First-principles data

| compound | symmetry | functional | shortest distance between non-H atoms [Å] |
|---|---|---|---|
| Ge4Si | C2/m | DFT (r2SCAN) | 2.358 |
| ordered Sn0.5Ge0.25Si0.25 | P21/m, No. 11 | hybrid DFT (HSE06) | 2.404 |
| ordered Si0.5Ge0.5 | P21/m, No. 11 | hybrid DFT (HSE06) | 2.367 |
| Ge2Si | C2, No. 5 | hybrid DFT (HSE06) | 2.377 |
| ordered Si0.5Ge0.25Sn0.25 | P2/m, No. 10 | DFT (r2SCAN) | 2.418 |